Computed values

## bare monoclinic HfO2(001), C atom (bonded to 3 C, and to Hf of the surface) of intact adsorbed Ru(EtCp)2, coverage 0.95 per nm²
HSE06 ΔSCF on r2SCAN+rVV10 geometries results
remark: not checked against measurements; the surface is metastable, as it has a lower form; partly dissociated, with a bond stretched by over 18%; a bond of the surface opens; less sure, as electrons probably drifted into a level that the hole pulls down
core-level C 1s binding-energy shift (relative to C bonded to 3 C and Ru in gaseous Ru(EtCp)2): -0.10 eV

## amorphous indium gallium zinc oxide with an atomic ratio of In:Ga:Zn = 1:3:2, Ga atom (bonded to 5 O; 2.51 Å from the defect) at interstitial H (charge +1; as a hydroxyl; nearest metals Ga at 2.5 Å, Ga at 2.5 Å, Ga at 3.3 Å, Zn at 3.4 Å and Ga at 3.5 Å)
LAK on r2SCAN geometries results
remark: such values missed their lab check; a learned potential made the glass; the sign means little, as η is near 1
⁷¹Ga quadrupolar coupling constant C_Q: 7.6 MHz